{"formula": "stack of MoSe2, WSe2 and WSe2 (bottom to top) in AbA BcB CbC stacking", "case": "site letters run upward, cations lowercase and anions uppercase, layers constrained to equal in-plane lattice constants", "xc": "LDA", "remark": "not checked against measurements", "in-plane lattice parameter a [Å]": 3.250, "electrostatic potential jump from the vacuum below to the vacuum above [mV]": -22.3, "out-of-plane 2D polarisation (positive upwards) [pC/m]": -0.197}
{"formula": "gaseous HfH3", "case": "name: hafnium trihydride", "xc": "ωB97X-D3(BJ)", "net atomic charge of hafnium in the Hirshfeld scheme [e]": 0.61, "Hirshfeld charge per H atom [e]": -0.20, "Hirshfeld N_α − N_β for the Hf atom": 0.97, "integrated spin density on each H atom (Hirshfeld partitioning)": 0.01}
{"formula": "hydrogen atom adsorbed on the clean (100) facet of TiC", "case": "adsorbate loading of 0.82 per nm²", "xc": "RPBE", "shortest adsorbate–surface H–C distance [Å]": 1.13}
{"formula": "the reaction CO2* → CO* + O* on Ru(0001) precovered with 9.8 CO per nm²", "case": "1.02 nm² cell", "xc": "RPBE//rev-vdW-DF2", "remark": "the barrier may be too high, as the path starts above the reactants' lowest state; it binds differently on the clean surface", "transition-state energy relative to that on the clean surface, both referenced to the gas phase [eV]": 0.95}
{"formula": "Al vacancy on Al/Sc-terminated C15 Al2Sc(110)", "case": "bulk-truncated surface, most stable termination", "xc": "r2SCAN", "remark": "not checked against measurements; its lowest form is Al vacancy plus Al on Sc's site plus Sc on Al's site; uses lower magnetic states in which it wasn't relaxed; this ideal face wouldn't be stable in equilibrium", "ν_0 across [-110] from the Vineyard formula [THz]": 29, "modulus of the imaginary normal-mode frequency at the saddle-point configuration, across [-110] [THz]": 2.9}
{"formula": "N on O's site in amorphous In-Ga-Zn oxide (In:Ga:Zn = 1:1:2)", "case": "at an O site originally bonded to Ga at 1.84 Å, Ga at 1.88 Å, Zn at 1.97 Å, Fermi level at the conduction band minimum, against ½N2 and ½O2", "xc": "DD-PBE0", "remark": "a learned potential made the glass; not checked against measurements, and a related check on crystals missed; one site in one model", "E_form, charge state -1 [eV]": 3.36}
{"formula": "amorphous Si3N4 surface with 4.3 NH2 nm⁻² and 4.3 NH nm⁻²", "case": "reaction N-H* + PH2(tBu) → N-PH(tBu)* + H2 (PH2(tBu) = (tert-butyl)phosphine), lateral cell area: 1.16 nm²", "xc": "ωB97M-V//r2SCAN+rVV10", "remark": "r2SCAN+rVV10 missed its lab check on barriers; its edge-sharing tetrahedra may be unusually reactive; one patch of a glass that a learned potential made; the slab has a lower form", "activation barrier relative to the adsorbed state [eV]": 2.47, "saddle-point energy relative to the isolated reactants [eV]": 1.89}
{"formula": "gaseous AgI", "case": "name: silver monoiodide", "xc": "CCSD(T)//ωB97X-D3(BJ)", "remark": "includes a large, rough spin-orbit shift", "VIE [eV]": 8.66}
{"formula": "O vacancy with added N near the interface of amorphous HfO2 on monolayer WSe2", "case": "at a depth of 2.0 Å in amorphous HfO2 from interface 1", "xc": "r2SCAN+rVV10", "remark": "one site in one model; shallow levels aren't counted", "thermodynamically stable charge state over the entire 1L-WSe2 band gap [e]": -1}
{"formula": "a-InGaZnO4 cooled at a rate of 270 × 10¹² K/s", "case": "Ga atom (bonded to 5 O at 1.89 to 2.06 Å), quenched sample no. 2, free of defects", "xc": "r2SCAN", "remark": "such values missed their lab check; a learned potential made the glass", "⁷¹Ga C_Q [MHz]": -20.8, "quadrupolar asymmetry parameter η_Q": 0.46}
{"formula": "Mg2Au", "sg": "Pnma, no. 62", "case": "structure optimized with r2SCAN, axes chosen so that c > a > b", "xc": "LAK", "⟨v_F⟩ [×10⁵ m/s]": 11.2}
{"formula": "Si(100)-(2×1), with one H on each dimer atom", "case": "etch step (*Si)SiH3 → *SiH + SiH2(g) (SiH2 leaving; once the site has reacted with 2 H2), 1.18 nm² cell", "xc": "r2SCAN+rVV10", "remark": "its k-points omit Γ, so the gap may be too wide", "highest occupied level of the slab relative to the vacuum level before reaction [eV]": -5.30, "pre-reaction lowest unoccupied energy level of the slab with respect to vacuum [eV]": -3.49}
{"formula": "BCl adsorbed on the Cu(111) surface", "xc": "rev-vdW-DF2", "remark": "this method missed its lab check", "formation energy relative to BH3(g), HCl(g) and H2(g) [eV]": -1.28}
{"formula": "H/4H-SiC(0001) at a coverage of one H on every surface Si site", "case": "etch step (*C)3SiH + Br(g) → (*C)3Si• + HBr(g) (Br• taking H), periodic slab with a lateral area of 0.98 nm²", "xc": "r2SCAN+rVV10", "remark": "on the hexagonally stacked one of this polytype's two terraces", "highest occupied level of the slab relative to the vacuum level before reaction [eV]": -6.13, "pre-reaction lowest unoccupied energy level of the slab with respect to vacuum [eV]": -3.29, "highest occupied eigenvalue of the reacted slab, referenced to the vacuum level, with no gas-phase products present [eV]": -5.37, "E_LUMO − E_vac of the slab (after the step, any gaseous product desorbed) [eV]": -3.63}
{"formula": "SiH2Cl2(ads) on bare monoclinic-phase ZrO2(-111)", "case": "0.75 intact molecules per nm²", "xc": "r2SCAN+rVV10", "remark": "at best metastable, as a reacted form is lower in r2SCAN+rVV10", "net Bader charge of the adsorbate [e]": 0.11, "adsorbate-induced shift of the vacuum level [eV]": 0.55}
{"formula": "aqueous Ga(OH)2(H2O)-AsH2 + H3PO4 reaction (Ga–As cleavage, GaAs cluster model)", "case": "1 further explicit water, etchant at 1 mol/L, a path on which the metal first binds the new group", "xc": "ωB97M-V/SMD//B3LYP-D4", "remark": "this method missed its lab check; a structure keeps a stray imaginary mode; includes the metal's uptake of water; the metal may hold too few waters", "reactant complex (RC) electronic energy relative to infinitely separated reactants [kJ mol⁻¹]": -90.4}